DFT results

| formula | system | theory | remark | result |
|---|---|---|---|---|
| reaction of the HF$_2$⁻ anion with SiH(OH)$_2$–GeH$_3$ (model compound for SiGe) that cleaves the Si–Ge linkage in water | microsolvated by 3 extra waters, 1 mol/L etchant, associative route | ωB97M-V/SMD//B3LYP-D4 | this method missed its lab check | E$_{elec}$(RC) rel. to isolated reactants -53.4 kJ mol⁻¹; electronic energy of the first saddle point (Si–F bond formation) measured from the separated reactants -20.0 kJ mol⁻¹; relative electronic energy of the first intermediate (adduct, separated reactants = 0) -36.8 kJ mol⁻¹; electronic energy of TS2 (Si-Ge bond cleavage) relative to the separated reactants -30.2 kJ mol⁻¹; E$_{el}$(INT2, bond cleaved, new group on the center) − E$_{el}$(separated reactants) -49.3 kJ mol⁻¹; ΔE(TS3) vs. separated reactants (3 H transfers) -27.9 kJ mol⁻¹ |
| reaction 7 Al(CH3CH(CH2)CH3)3(g) + TiCl4(g) → Al3Ti(s) + 4 Al(CH3CH(CH2)CH3)2Cl(g) + 13 CH3C(CH2)CH3(g) + 13/2 H2(g) | - | ωB97M-V with measured sublimation enthalpies and rev-vdW-DF2's formation energy of the solid | this method missed its lab check | Δ$_r$H(298 K) 6.20 eV |
| uncoated Cu$_2$O(111) substrate | ordered monolayer of the thiol C10H5F17S (R-SH → RS* + H*, R = 1H,1H,2H,2H-perfluorodecyl, H* on a surface anion), 3.23 molecules/nm², 1 per cell | rev-vdW-DF2 | a non-stoichiometric surface may be more stable; includes a rearrangement of the surface | number of gauche defects in the chains 0 per cell; average number of molecule–surface bonds 2 per molecule; mean bond length between adsorbate S and surface Cu 2.19 Å |
| the reaction CH3CH2CH2N(CH3)CH3* → CH3CHCH2N(CH3)CH3* + H* on Al-terminated θ-CuAl2(001) | - | harmonic transition-state theory on rev-vdW-DF2 | this method missed its lab check on barriers | log10 of the forward rate constant in s⁻¹ at 200 °C 0.5; log10 of the forward rate constant in s⁻¹ at 300 °C 2.6; log10 of the forward rate constant in s⁻¹ at 400 °C 4.0; log10 of the reverse rate constant in s⁻¹ at 300 °C, per site at unit coverages 1.9; log10 of the fraction of gas-phase collisions with the surface that lead to reaction at 300 °C -6.7 |